First-principles data

- ZnMgS2 (P-4m2): WC V/N 21 Å3/atom